Calculated properties

Calculations on Al1 Fe1 Ir1 Ti1 (space group F-43m) with r2SCAN yield an E$_{form}$ of -0.79 eV per atom.

With r2SCAN, we obtain for Bi1 Sb3 Zn2 (space group P4$_{1}$) an E$_{form}$ of -0.04 eV per atom.

With r2SCAN, we obtain for Rb3C6F2 (space group P-3m1) an E$_{form}$ of -1.06 eV per atom.

In experiments on MgAs4 (P41212), the formation enthalpy is -126 kJ/mol (298 K). With r²SCAN+rVV10, we obtain for MgAs4 (space group P41212) an E$_{form}$ of -0.30 eV per atom.